IrCo2(001) surface [C2/c] (film thickness 4.2 Å) was studied in PBE, where its D(E) averaged from about 0.2 eV below to about 0.2 eV above EF equals 1.199 states/eV per atom, its spin polarisation near the Fermi level equals -3.76 % and its maximum site-projected spin moment equals 1.877 μB.
Within PBE, the (11-20) surface of NiAgAl2 [R3m] (5.7 Å film) (remark: doubtful) is found to have a D(E) averaged from about 0.2 eV below to about 0.2 eV above EF of 0.633 states/eV per atom.
Cu3Ti-type Cu3Sn(100) surface (film thickness 8.4 Å) was studied in PBE+D3, where its D(E) averaged from about 0.2 eV below to about 0.2 eV above EF equals 0.315 states/eV per atom.
TiVSi2(100) surface [Immm] (film thickness 3.4 Å) was studied in RPBE, where its D(E) averaged from about 0.2 eV below to about 0.2 eV above EF equals 0.954 states/eV per atom.
TaNbC2(11-20) surface [P-6m2] (film thickness 3.7 Å) was studied in PBEsol, where its D(E) averaged from about 0.2 eV below to about 0.2 eV above EF equals 0.326 states/eV per atom.
Within r2SCAN, TiVO4 [Cmmm] is found to have a D(E) averaged from about 0.2 eV below to about 0.2 eV above EF of 0.440 states/eV per atom, a spin polarisation near the Fermi level of 100 % and a maximum site-projected spin moment of 0.845 μB.
Within PBE, a slab model of the (11-20) surface of AlCu (approximately 8 Å thick, {110} in cubic notation, with silver replacing the outermost copper) (remark: doubtful) is found to have a D(E) averaged from about 0.2 eV below to about 0.2 eV above EF of 0.462 states/eV per atom.
RhCo [P-6m2] was studied in LDA, where its D(E) averaged from about 0.2 eV below to about 0.2 eV above EF equals 1.404 states/eV per atom, its average Fermi velocity equals 3.072 10⁵ m/s, its spin polarisation near the Fermi level equals -1.12 % and its maximum site-projected spin moment equals 1.795 μB.
VW2CN2(010) surface [Amm2] (film thickness 8.5 Å) was studied in r2SCAN+rVV10, where its D(E) averaged from about 0.2 eV below to about 0.2 eV above EF equals 0.433 states/eV per atom.
The (10-11) surface of Sn4As3 [R-3m] (10.6 Å film) was studied in PBEsol, where its D(E) averaged from about 0.2 eV below to about 0.2 eV above EF equals 0.411 states/eV per atom.
WMo [Cmmm] was studied in r2SCAN, where its D(E) averaged from about 0.2 eV below to about 0.2 eV above EF equals 0.483 states/eV per atom and its average Fermi velocity equals 7.997 10⁵ m/s.
2H-silver(0001) surface (film thickness 4.7 Å) was studied in LDA, where its D(E) averaged from about 0.2 eV below to about 0.2 eV above EF equals 0.303 states/eV per atom.